{"compound": "second transition state in the aqueous cleavage of the Si-H bond of Si(OH)-H on an edge of a ten-atom cage cut from silicon and capped with H, as on a (100) face (a cluster model of silicon) by HF with H3O⁺", "system": "3 further explicit waters, etchant at 1 mol/L, its parts already together, associative path; at this point: Si-H breaks and 2 H transfers", "method": "ωB97M-V/SMD//B3LYP-D4", "WBI(Si–H_leaving)": 0.37, "IAO charge on the central Si atom [e]": 1.02, "intrinsic atomic orbital (IAO) charge of the departing hydrogen [e]": -0.29}
{"compound": "first intermediate in the aqueous cleavage of the Si-H bond of SiF3-H by F⁻ with NH4⁺", "system": "3 further explicit waters, etchant at 1 mol/L, its parts already together, associative path; at this point: adduct", "method": "ωB97M-V/SMD//B3LYP-D4", "WBI(Si–H_leaving)": 0.84, "IAO charge on the central Si atom [e]": 1.80, "intrinsic atomic orbital (IAO) charge of the departing hydrogen [e]": -0.23}
{"compound": "second transition state in the aqueous cleavage of the Si-H bond of Si(SiH3)(OH)2-H (a cluster model of silicon) by water (helped by NH3)", "system": "3 further explicit waters, etchant at 1 mol/L, associative path; at this point: Si-H breaks and H transfer", "method": "ωB97M-V/SMD//B3LYP-D4", "WBI(Si–H_leaving)": 0.23, "IAO charge on the central Si atom [e]": 1.44, "intrinsic atomic orbital (IAO) charge of the departing hydrogen [e]": -0.35}
{"compound": "second transition state in the aqueous cleavage of the Si-H bond of Si-H on the dimer of a nine-atom cage cut from Si(100) and capped with H (a cluster model of silicon) by HF2⁻ with NH4⁺", "system": "3 further explicit waters, etchant at 1 mol/L, its parts already together, associative path; at this point: Si-H breaks and H transfer", "method": "ωB97M-V/SMD//B3LYP-D4", "WBI(Si–H_leaving)": 0.35, "IAO charge on the central Si atom [e]": 0.55, "intrinsic atomic orbital (IAO) charge of the departing hydrogen [e]": -0.29}